r²SCAN+rVV10 run on Cu2TiSe3 (Pmmn) finished: calculated band-gap energy = 0.87 eV
r²SCAN+rVV10 run on SnGeS2 (P21/c) finished: ΔE_f = -0.40 eV per atom
DFT (r2SCAN) run on FeCo2Ni3Pt3 (No. 47) finished: density = 13.73 g/cm³, energy above the convex hull of competing phases = 12 meV per atom, cohesive energy = 5.19 eV per atom, N(E_F) = 0.63 per eV per atom
r²SCAN+rVV10 run on La16As2O16Te3Se2 (No. 71) finished: bulk elastic modulus = 71 GPa
DFT (r2SCAN) run on Ag2Cd2GaAsTe6 (Cm) finished: ΔE_f = -0.27 eV per atom
r²SCAN+rVV10 run on ZnIn2Ga2As4Te (Cm), (30-2) surface finished: surface energy = 0.69 J m-2
hybrid DFT (HSE06) run on RaBr2 (Fm-3m) finished: calculated band-gap energy = 5.40 eV
DFT (r2SCAN) run on Sc2O3 (No. 60) finished: net spin moment = 0.00 μB/atom